First-principles data

When Ti<sub>3</sub>Ni<sub>2</sub>Au<sub>3</sub> [P-62m] is calculated with MACE-MPA-0 (machine-learned potential), the ΔH<sub>f</sub> is -0.4 eV atom⁻¹. When Ir<sub>3</sub>ZnGa<sub>2</sub> [P4/mmm] is calculated with HSE06 (remark: without LO-TO splitting), the highest-frequency Γ mode without LO–TO splitting is 262 cm^-1. When Sn<sub>2</sub>TaNbO<sub>7</sub> [Cm] is calculated with PBEsol, the ε(0) is 41. When ordered PtS<sub>0.75</sub>Se<sub>1.25</sub> [P3m1] ((0001)-plane biaxial strain: +3%) is calculated with rMGGAC, the DOS within ~0.4 eV of E<sub>F</sub> is 0.186 states/eV per atom. When ordered Sr<sub>0.5</sub>Ca<sub>0.5</sub>PtGeSi<sub>2</sub> [Amm2] is calculated with r2SCAN-L, the calculated VBM–CBM gap is 0.0 eV. We ran PBEsol on MgHg3S4 [C2/m] and found that its average volume per atom is 21 Å^3/atom. When MoIr4Al3 [P4/mmm] is calculated with LDA, the average volume per atom is 14 Å^3/atom. When Zr<sub>3</sub>NbCN<sub>3</sub> [Amm2] is calculated with r2SCAN, the ΔH<sub>f</sub> is -1.6 eV atom⁻¹.